Simulation summary

* gallium nitride, P_{N}–Ca_{Ga} center, most stable geometry for each charge state: DFT-HSE06 (remark: not checked against measurements) lowest principal value of the elastic dipole tensor for q = +1, EF = E_VBM (positive = expansive) 19.8 eV, elastic dipole tensor, middle principal component, q = +1, EF at VBM, positive if the defect expands the lattice 31.6 eV, P_max(q = +1, EF = E_VBM), largest eigenvalue of the elastic dipole tensor (positive = expansion) 38.9 eV